When Ga2PdTb (Cmcm, orthorhombic) is calculated with DFT-r2SCAN, the electrons per atom (filled shells, Ga 4p) is 2.2 and the band centre from the Fermi level (filled shells, Ga 4p) is -2.82 eV.
When Cu4NaS4 (P-3m1, trigonal) is calculated with DFT-r2SCAN, the shear modulus is 23.3 GPa, the Young's modulus is 62.6 GPa, the Poisson ratio is 0.34, the density is 4.46 g/cm³, the hydrostatic bulk modulus is 63.4 GPa and the universal anisotropy index is 3.1.
When O7RaSi2Zn2 (Cmcm, orthorhombic) is calculated with r2SCAN + spin-orbit coupling, the r2SCAN gap with the coupling is 3.77 eV.
We ran r2SCAN+U+rVV10 on C12H44Cl2MnN8O10 (P-1) and found that its formation energy is -0.5 eV per atom.
When NO2Ti6 (Pnnm, orthorhombic) is calculated with DFT-r2SCAN, the mean interband ε2 from 800 to 2500 nm is 31.
When Y2PdSi (Amm2) is calculated with DFT-r2SCAN (remark: metallic, and in good metals electrons carry most of the heat), the electronic thermal conductivity by Wiedemann Franz at 300 K is 15 W/(m K), the bulk over shear modulus is 2.20, the longitudinal sound speed is 4.91 km/s, the transverse sound speed is 2.61 km/s, the mean sound speed is 2.92 km/s, the Debye temperature is 308 K and the minimum lattice thermal conductivity is 0.71 W/(m K).
When GdHgRbS3 (Cmcm, orthorhombic) is calculated with r2SCAN+rVV10, the sizes of spin moments (with spin-orbit coupling, Gd) is 6.94 μB.
When BaH6Si (R-3m, rhombohedral) is calculated with DFT-r2SCAN, the nearest neighbours (Si–H) is 1.59 Å and the nearest neighbours (Ba–H) is 2.66 Å.
When Ba2BiS5Sc (Cmc21, orthorhombic) is calculated with r2SCAN+rVV10, the mean Bader charge (Ba) is 1.48 e, the mean Bader charge (Bi) is 1.27 e, the mean Bader charge (Sc) is 1.88 e and the mean Bader charge (S) is -1.22 e.
When the 193Ir Mössbauer spectrum of Ge2IrPtZn4 (P-6m2, hexagonal) is calculated with DFT-r2SCAN, the isomer shift against Ir metal (Ir) is -0.02 mm/s.
We ran DFT-r2SCAN on Ce2Ac3UN6 (C2/m) and found that its sizes of spin moments (with spin-orbit coupling, Ce) is 0.60 μB and its sizes of spin moments (with spin-orbit coupling, U) is 0.67 μB.
We ran DFT-r2SCAN on FeNNb3 (Cmcm, orthorhombic) and found that its electrons per atom (filled shells, Nb 4d) is 4.0, its band centre from the Fermi level (filled shells, Nb 4d) is -2.64 eV, its electrons per atom (filled shells, Fe 3d) is 6.7, its band centre from the Fermi level (filled shells, Fe 3d) is -2.42 eV, its electrons per atom (filled shells, N 2p) is 4.0 and its band centre from the Fermi level (filled shells, N 2p) is -6.01 eV.
We ran DFT-r2SCAN on Ga4Ir5Nb (P4/mmm, tetragonal) (remark: metallic, and in good metals electrons carry most of the heat) and found that its bulk over shear modulus is 2.65, its longitudinal sound speed is 4.97 km/s, its transverse sound speed is 2.49 km/s, its mean sound speed is 2.80 km/s, its Debye temperature is 344 K and its minimum lattice thermal conductivity is 0.94 W/(m K).
We ran DFT-r2SCAN on C2NbZr2 (C2/m, monoclinic) and found that its mean Bader basin volume (Zr) is 13.5 Å³, its mean Bader basin volume (Nb) is 19.2 Å³ and its mean Bader basin volume (C) is 14.0 Å³.
We ran DFT-r2SCAN on Ga4Hf3Zn2 (C2/m, monoclinic) and found that its wavelength (dip in reflectance) is 440 nm and its reflectance (dip in reflectance) is 47 %.
When In4Li5 (P-3m1, trigonal) is calculated with DFT-r2SCAN, the states at the Fermi level per eV per atom of its element (In 5s) is 0.032 and the states at the Fermi level per eV per atom of its element (In 5p) is 0.28.
When N3Sr2W (P-1, triclinic) is calculated with DFT-r2SCAN, the mean electron effective mass is 0.78 electron masses.
We ran DFT-HSE06 on Fe3Mn2NiO24P6 (P1, triclinic) and found that its computed band gap is 1.4 eV.
When Pd2Pt3Au (C2/m) is calculated with DFT-r2SCAN, the permittivity at 633 nm (ε1) is -19 and the permittivity at 633 nm (ε2) is 19.
When C4H10O3S (P21/c) is calculated with r2SCAN+rVV10, the hole mass (along b) is 4.2 m_e and the hole mass (at 16° from a) is 19 m_e.
When MnRh9Sc2 (P4/mmm, tetragonal) is calculated with DFT-r2SCAN, the volume is 14 Å³ per atom.
When CuGa2Sc3 (P-3m1, trigonal) is calculated with DFT-r2SCAN (remark: metallic, and in good metals electrons carry most of the heat), the bulk over shear modulus is 2.05, the longitudinal sound speed is 5.35 km/s, the transverse sound speed is 2.91 km/s, the mean sound speed is 3.25 km/s, the Debye temperature is 368 K and the minimum lattice thermal conductivity is 0.90 W/(m K).
When F6MnNaRb2 (I4/mmm, tetragonal) is calculated with r2SCAN+U, the bulk modulus is 47 GPa.
When CaC2-type BaO2 is calculated with r2SCAN shifted to the HSE06 gap, the onset of direct absorption at 1 per μm is 5.26 eV, the computed onset above band gap is 1.45 eV, the onset of direct absorption at 10 per μm is 5.44 eV, the direct absorption at 589 nm is 0.00 per μm and the efficiency of an ideal solar cell 0.5 μm thick by direct absorption is 0.0 %.